Simulation summary

beta-trisilicon tetranitride, C dopant on a N site (C$_{N}$), charge 0, spin 1/2, on the N site with 3 Si at a mean 1.73 Å, about C3h symmetry, nucleus: N with 3 Si at 1.73 Å, 2.85 Å from the atom with the most spin, mean of 3 alike by r2SCAN on HSE06 geometries (remark: in a test radical the isotropic part was over 25% off the all-electron value) => isotropic ¹⁴N hfcc -1.02 MHz, ¹⁴N anisotropic hyperfine constant b (A∥ = a + 2b) -0.09 MHz